Calculated properties

compound, symmetry, method, elastic stiffness constant C33 [GPa], elastic stiffness constant C44 [GPa], Poisson's ratio (Voigt–Reuss–Hill average), polycrystalline P-wave velocity [km s⁻¹], polycrystalline transverse sound velocity [km s⁻¹], Debye temperature (elastic) [K]
NbAl5, R32, GGA-PBEsol, 269.4, 93.98, 0.196, 7.563, 4.651, 605.7
YRu2Zn3, P6/mmm, HSE, 264.1, 57.74, 0.393, 4.602, 1.931, 255.2
W2GaC, "P63/mmc, No. 194", HSE, 345.8, 144.4, 0.298, 5.147, 2.760, 388.6
Sc4RuPd2Zn, "R-3m, No. 166", GGA-PBEsol, 187.7, 48.19, 0.321, 5.188, 2.667, 344.7